DFT results

HSE run on S-decorated O vacancy near the interface of amorphous Al2O3 on amorphous InGaZnO4, 0.6 Å into the amorphous Al2O3 from interface 1 (remark: one site in one model; its depth differs with its charge) finished: total spin moment in charge state +5 = 1 Bohr magnetons, length of the shortest bond formed by the S atom, with O, charge state +5 = 1.468 Å, IAO partial charge on S (charge state +5) = 1.31 e, largest Hirshfeld atomic magnetic moment, on S, in charge state +5 = 0.45 Bohr magnetons
HSE run on As_Al near the interface of Al2O3-capped, cation-terminated In0.5Ga0.5As(001), 2.1 Å into the amorphous Al2O3 from interface 1, the upper cation-terminated (001) face of In0.5Ga0.5As against Al2O3, at a site bonded to 6 O (remark: one site in one model) finished: total spin moment in charge state 0 = 0.00 Bohr magnetons, length of the shortest bond formed by the As atom, with O, charge state 0 = 1.820 Å, IAO partial charge on As (charge state 0) = 1.34 e
HSE run on Ga-vacancy defect near the interface of a pseudomorphically strained Al0.25Ga0.75N epilayer on GaN(0001), 1.0 Å into the Al0.25Ga0.75N from interface 2, the N face, (000-1), of GaN against Al0.25Ga0.75N, at a site bonded to 4 N (remark: one site in one model) finished: total spin moment in charge state -1 = 2 Bohr magnetons, d_min(N–N) across the vacancy, q = -1 = 3.44 Å, largest Hirshfeld atomic magnetic moment, on N, in charge state -1 = 0.73 Bohr magnetons
HSE06+D3(BJ) run on interstitial H near the interface of amorphous Al2O3 on monolayer MoS2, 0.3 Å into the monolayer MoS2 from interface 2, bonded to 1 O at charge +1, bonded to 1 S at charge -1 (remark: one site in one model) finished: total spin moment in charge state -1 = 0.00 Bohr magnetons, length of the shortest bond formed by the H atom, with S, charge state -1 = 1.386 Å, IAO partial charge on H (charge state -1) = 0.05 e
HSE run on F-decorated O vacancy near the interface of amorphous La2O3 on amorphous SiO2, 0.3 Å into the amorphous SiO2 from interface 1 (remark: one site in one model) finished: total spin moment in charge state 0 = 1 Bohr magnetons, length of the shortest bond formed by the F atom, with La, charge state 0 = 2.304 Å, IAO partial charge on F (charge state 0) = -0.48 e, largest Hirshfeld atomic magnetic moment, on Si, in charge state 0 = 0.61 Bohr magnetons
HSE run on interstitial O atom in the vicinity of the a-HfO2/a-InGaZnO4 interface, 5.5 Å into the amorphous HfO2 from interface 2, bonded to 2 Hf + 1 O at charge +2, bonded to 3 Hf at charge -2 (remark: one site in one model; the defect moves or rebonds away from this site) finished: total spin moment in charge state +2 = 0.00 Bohr magnetons, shortest bond distance from the O atom, to a neighboring O, charge state +2 = 1.438 Å, IAO partial charge on O (charge state +2) = -0.46 e
HSE run on a Ga dangling bond (backed by three N) with Ge in place of the Ga near the interface of Si3N4 on the polar faces of GaN, 0.6 Å into the GaN from interface 1, the Ga face, (0001), of GaN against Si3N4 (remark: one site in one model) finished: total spin moment in charge state +2 = 0.00 Bohr magnetons, length of the shortest bond formed by the Ge atom, with N, charge state +2 = 1.808 Å, IAO partial charge on Ge (charge state +2) = 1.29 e
HSE run on Si-site P complexed with H in the vicinity of the Si(001)–Al2O3 interface, 3.2 Å into the Si from interface 1, the upper (001) face of Si against Al2O3 (remark: one site in one model) finished: total spin moment in charge state +1 = 1 Bohr magnetons, largest Hirshfeld atomic magnetic moment, on P, in charge state +1 = 0.30 Bohr magnetons
HSE run on interstitial hydrogen near the interface between SiO2 and Si(110), 4.4 Å into the amorphous SiO2 from interface 1, bonded to 1 O at charge +1, bonded to 1 Si at charge -1 (remark: one site in one model; its rebonding leaves an atom further out short of a bond) finished: total spin moment in charge state -1 = 0.00 Bohr magnetons, length of the shortest bond formed by the H atom, with Si, charge state -1 = 1.486 Å, IAO partial charge on H (charge state -1) = -0.21 e
HSE06+D3(BJ) run on O dangling bond (backed by one Al) with added H near the interface of amorphous Al2O3 on monolayer WSe2, 1.0 Å into the amorphous Al2O3 from interface 2 (remark: one site in one model) finished: total spin moment in charge state 0 = 0.00 Bohr magnetons
HSE run on Si dangling bond (backed by two Si and one Ge) with B in place of the Si near the interface of SiO2 on Si0.5Ge0.5(001) strained to Si, 0.8 Å into the Si0.5Ge0.5 from interface 2 (remark: one site in one model) finished: total spin moment in charge state -1 = 1 Bohr magnetons, length of the shortest bond formed by the B atom, with Si, charge state -1 = 2.024 Å, IAO partial charge on B (charge state -1) = -0.67 e, largest Hirshfeld atomic magnetic moment, on B, in charge state -1 = 0.43 Bohr magnetons
HSE run on threefold-coordinated Ge site (two Ge neighbors, one O neighbor) with Cl added to its dangling bond near the Al2O3/Ge(001) boundary, 0.2 Å into the Ge from interface 2, the lower (001) face of Ge against Al2O3 (remark: one site in one model) finished: total spin moment in charge state -2 = 0.00 Bohr magnetons, length of the shortest bond formed by the Cl atom, with Ge, charge state -2 = 2.418 Å, IAO partial charge on Cl (charge state -2) = -0.29 e